Simulation summary

Crystal & Case & Functional & Remark & Et − Ev (0/-1), Si₀.₇₅Ge₀.₂₅ [eV] & Et − Ev (0/-2), Si₀.₇₅Ge₀.₂₅ [eV] & Et − Ev (-1/-2), Si₀.₇₅Ge₀.₂₅ [eV] \\
\hline
Ge dangling bond (backed by two Si and one Ge) with N in place of the Ge near the interface of SiO2 on relaxed Si0.75Ge0.25(001) & 0.9 angstroms inside the Si₀.₇₅Ge₀.₂₅ from interface 1 & r²SCAN & one site in one model; one charge is only metastable; the same calculation in HSE06 missed its lab check & 1.03 & 0.99 & 0.95 \\